Simulation summary

YScPtCu (Amm2) / r2SCAN meta-GGA / V_zz(Pt) -18.7 ×10²¹ V/m² / quadrupole asymmetry parameter for platinum 0.45
LaNi4Ir (Cmmm) / r2SCAN meta-GGA / V_zz(Ir) -24.7 ×10²¹ V/m² / quadrupole asymmetry parameter for iridium 0.78
Ga9Ir2Mg3 (Immm, orthorhombic) / r2SCAN meta-GGA / V_zz(Ir) 5.09 ×10²¹ V/m² / quadrupole asymmetry parameter for iridium 0.72 / Ir quadrupolar coupling magnitude 100 MHz / highest Ir NQR frequency 54.4 MHz
HgPbBaO2I2 (Cm, monoclinic) / r²SCAN+rVV10 / V_zz(Hg) -59.6 ×10²¹ V/m² / quadrupole asymmetry parameter for mercury 0.16 / Hg quadrupolar coupling magnitude 557 MHz / highest Hg NQR frequency 280 MHz
Zn4PtPd5 (P4/mmm, tetragonal) / r2SCAN meta-GGA / V_zz(Pt) -6.74 ×10²¹ V/m² / quadrupole asymmetry parameter for platinum 0.00
Rb2LiIrH6 (P-3m1) / r2SCAN meta-GGA / V_zz(Ir) 0.168 ×10²¹ V/m² / quadrupole asymmetry parameter for iridium 0.00 / Ir quadrupolar coupling magnitude 3.31 MHz / highest Ir NQR frequency 1.66 MHz
PtHfY (P4/nmm, tetragonal) / r2SCAN meta-GGA / V_zz(Pt) 0.77 ×10²¹ V/m² / quadrupole asymmetry parameter for platinum 0.00
SnPtNd (Pnma, orthorhombic) / r2SCAN meta-GGA / V_zz(Pt) 9.51 ×10²¹ V/m² / quadrupole asymmetry parameter for platinum 0.61